1. AlGa$_{2}$Fe$_{5}$ (I4/mmm): PBEsol+DMFT long-time d-shell moment in the paramagnet (maximum over sites) 2.195 Bohr magnetons, maximum instantaneous local moment of a d shell 2.533 Bohr magnetons
2. Sr2Ti2O5 (P4/mmm), neutral Sr vacancy (8-fold site), 36-atom cell: PBEsol+DMFT long-time d-shell moment in the paramagnet (maximum over sites) 0.189 Bohr magnetons, maximum instantaneous local moment of a d shell 1.291 Bohr magnetons
3. Mn2Co4PbSb (P4/mmm): PBEsol+DMFT long-time d-shell moment in the paramagnet (maximum over sites) 3.645 Bohr magnetons, maximum instantaneous local moment of a d shell 3.773 Bohr magnetons
4. Au$_{2}$NiSb$_{6}$ (P$\bar{3}$1m), V$_{Au}^{×}$, periodic cell with 27 atoms: PBEsol+DMFT long-time d-shell moment in the paramagnet (maximum over sites) 0.042 Bohr magnetons, maximum instantaneous local moment of a d shell 0.966 Bohr magnetons